First-principles data

According to r2SCAN, Cs2BaNpF8 [I-4m2] has a theoretical band gap of 1.79 eV.
According to r2SCAN, CdHfTeO6 [P-31c] has a theoretical band gap of 2.84 eV.
According to HSE06, C5H7N5O2S [P21/c] has a theoretical band gap of 4.13 eV.
At the HSE06 level, Ba$_{3}$Al$_{2}$Si$_{3}$ [Cmcm, No. 63] shows a theoretical band gap of 0.00 eV.
At the HSE06 level, γ-CuMoO$_{4}$ [P-1, No. 2] shows a theoretical band gap of 3.40 eV.
According to HSE06, K$_{2}$CeU$_{2}$Se$_{6}$ [C2/m, No. 12] has a theoretical band gap of 0.37 eV.
At the HSE06 level, PbIn2Cl4 [Pbam] shows a theoretical band gap of 2.89 eV.
According to r2SCAN, BaZn [Pm-3m] has a theoretical band gap of 0.00 eV.
At the r2SCAN level, In$_{2}$GaSn$_{3}$ [C2/m, No. 12] shows a theoretical band gap of 0.00 eV.
According to r2SCAN, CrRuAs$_{2}$ [Pmn2$_{1}$, No. 31] has a theoretical band gap of 0.00 eV.
According to HSE06, Cu$_{2}$Te$_{2}$Se [P-1, No. 2] has a theoretical band gap of 0.00 eV.
According to r2SCAN, ordered Ba$_{1.5}$Ca$_{0.5}$Sn [Ibam, No. 72] has a theoretical band gap of 0.31 eV.
At the r2SCAN level, Y2Co7 [R-3m] shows a theoretical band gap of 0.00 eV.
At the r2SCAN level, TlCoNpS$_{3}$ [Cmcm, No. 63] shows a theoretical band gap of 0.39 eV.
According to HSE06, TbYO$_{2}$(OH)$_{2}$ [Pm, No. 6] (remark: 4f levels left out) has a theoretical band gap of 5.69 eV.
According to GW (G0W0 from r2SCAN), Bi2Ti4O11 [C2/c] has a theoretical band gap of 3.83 eV. In experiments on it, the optical gap is 3.24 eV (monoclinic, powder, UV-Vis diffuse reflectance).
At the HSE06 level, YbMgF$_{4}$ [C2/c, No. 15] shows a theoretical band gap of 2.12 eV.
According to r2SCAN+rVV10, Na$_{6}$SrBr$_{8}$ [Fm-3m, No. 225] has a theoretical band gap of 4.98 eV.
According to r2SCAN+rVV10, TaNi2Se3 [P21/m] has a theoretical band gap of 0.00 eV.
According to HSE06, Cu5PSe4Cl2 [Amm2] has a theoretical band gap of 1.84 eV.
According to r2SCAN, Cu5Au6In [P2/m] has a theoretical band gap of 0.00 eV.
According to HSE06, Ca$_{3}$Sb$_{2}$ [P-3m1, No. 164] has a theoretical band gap of 1.33 eV.
According to HSE06, CaCo$_{4}$(TeO$_{3}$)$_{4}$Cl$_{2}$ [C2/c, No. 15] has a theoretical band gap of 3.96 eV.
According to HSE06, Pb$_{2}$YSbO$_{6}$ [Fm-3m, No. 225] has a theoretical band gap of 3.61 eV.
According to r2SCAN, Na$_{4}$PuMo$_{4}$O$_{16}$ [I4$_{1}$/a, No. 88] has a theoretical band gap of 1.77 eV.
According to HSE06, LiCrW$_{2}$O$_{8}$ [C2/c, No. 15] has a theoretical band gap of 3.80 eV.
At the HSE06 level, SrLaTcN$_{4}$ [P2$_{1}$/m, No. 11] shows a theoretical band gap of 2.85 eV.
According to HSE06, CsKCaH$_{4}$ [I4mm, No. 107] has a theoretical band gap of 4.22 eV.
At the HSE06 level, NiIr$_{2}$Pt [Pmm2, No. 25] shows a theoretical band gap of 0.00 eV.
At the HSE06 level, FrPmSe$_{2}$ [R-3m, No. 166] (remark: 4f levels left out) shows a theoretical band gap of 2.55 eV.
At the HSE06 level, CePaSi2O8 [I-4m2] shows a theoretical band gap of 1.21 eV.
At the HSE06 level, Ti$_{2}$Fe$_{3}$Sn [P6$_{3}$/mmc, No. 194] shows a theoretical band gap of 0.00 eV.